PtCo₃Ni (space group R3m), uniaxially strained by -1.5% along [010]
functional: r2SCAN
density of states within about 0.2 eV of the Fermi energy: 0.943 states/eV per atom
spin polarization near the Fermi level: -71.11 %
max. atomic spin moment ms: 1.953 Bohr magnetons

Hf₄Si₂GeZn (space group P-6m2)
functional: r2SCAN+SOC
density of states within about 0.2 eV of the Fermi energy: 0.531 states/eV per atom

Ti₃MoCu₂ (space group P-3m1), in the Ti₃MoAl₂ lattice
functional: MS-PBEl
density of states within about 0.2 eV of the Fermi energy: 1.183 states/eV per atom

KScRu2O6 (space group P4/mmm), at 12 GPa
functional: vdW-DF-cx
density of states within about 0.2 eV of the Fermi energy: 0.603 states/eV per atom

CaLaCd (space group I4mm)
functional: r2SCAN
density of states within about 0.2 eV of the Fermi energy: 0.965 states/eV per atom
average Fermi velocity: 2.952 10⁵ m/s

Hf₄RuAlC₂ (space group P-6m2)
functional: PBEsol+SOC
density of states within about 0.2 eV of the Fermi energy: 0.534 states/eV per atom

ScGa₂ (space group Cmcm)
functional: r2SCAN
density of states within about 0.2 eV of the Fermi energy: 0.532 states/eV per atom

UCo2Ge2 (space group I4/mmm), +2.4% biaxial strain in the (001) plane, other dimensions held
functional: PBEsol+SOC
remark: doubtful: the cells may be in different spin or electronic states, so their differences needn't come from the stated change
density of states within about 0.2 eV of the Fermi energy: 1.832 states/eV per atom
max. atomic spin moment ms: 0.738 Bohr magnetons
maximum absolute site-resolved orbital moment m_orb: 0.099 Bohr magnetons

CsFe2P2 (space group I4/mmm), on the lattice of CsFe2As2
functional: r2SCAN
density of states within about 0.2 eV of the Fermi energy: 0.662 states/eV per atom
spin polarization near the Fermi level: -71.30 %

NbPt₃ (space group Pm-3m), in the NbIr₃ lattice
functional: HSE06
density of states within about 0.2 eV of the Fermi energy: 0.996 states/eV per atom
average Fermi velocity: 3.359 10⁵ m/s
G_VRH: 96.90 GPa
E_VRH: 267.3 GPa
elastic stiffness coefficient c11: 485.0 GPa
elastic stiffness coefficient c12: 310.6 GPa

CaPtAl2 (space group Cmcm)
functional: r2SCAN
density of states within about 0.2 eV of the Fermi energy: 0.379 states/eV per atom

Zr₃Co₂Cu₃ (space group P-62m), uniaxially strained by -1.5% along [0001]
functional: r2SCAN
density of states within about 0.2 eV of the Fermi energy: 0.803 states/eV per atom
strain energy Es: 0.852 meV per atom
uniaxial stress σ (positive in tension): -1.566 GPa

Ti5Ta (space group P-62m), -1.2% uniaxial strain along [0001]
functional: mTASK
density of states within about 0.2 eV of the Fermi energy: 1.161 states/eV per atom

W₂Mo (space group Cmcm)
functional: r2SCAN+SOC
density of states within about 0.2 eV of the Fermi energy: 0.431 states/eV per atom

CeMnFeGe₂ (space group I-4m2)
functional: r2SCAN+SOC
density of states within about 0.2 eV of the Fermi energy: 0.948 states/eV per atom
max. atomic spin moment ms: 3.148 Bohr magnetons
maximum absolute site-resolved orbital moment m_orb: 0.093 Bohr magnetons

MnNi₅Cu₂ (space group I4/mmm)
functional: BEEF-vdW
density of states within about 0.2 eV of the Fermi energy: 0.938 states/eV per atom
spin polarization near the Fermi level: -20.46 %
max. atomic spin moment ms: 3.169 Bohr magnetons